Calculated properties

formula  space group  case  functional  remark  surface energy per unit area [J/m²]
rhombohedral CoGeNiSi₃  No. 160  (11-20) surface plane, 7.6 Å thick film  GGA-PBEsol  -  1.55
tetragonal Cu₂Ni  No. 139  (001) surface plane, 21.1 Å thick film  GGA-PBEsol  -  1.82
L12 AlZr₃  -  (111) surface plane, 10.0 Å thick film  r²SCAN  doubtful: it includes the strain energy of another functional's geometry  1.84
monoclinic AlNbO₄  -  (100) surface plane, 11.7 Å thick film  PET-MAD-S 1.6+D3(BJ) (machine-learned potential)  -  1.72
SrCdSi3  I4mm  (100) surface, 9.3 Å film  PET-MAD-S 1.6 (machine-learned potential)  -  0.49
orthorhombic AlBN₂  No. 26  (010) surface plane, 5.0 Å thick film  GGA-PBEsol  -  2.80
monoclinic As₂GeOSi  No. 9  (010) surface plane, 6.3 Å thick film  AM05  doubtful: it includes the strain energy of another functional's geometry  0.13
Mg2Hg  Pnma  (100) surface, 12.2 Å film  LDA  -  1.05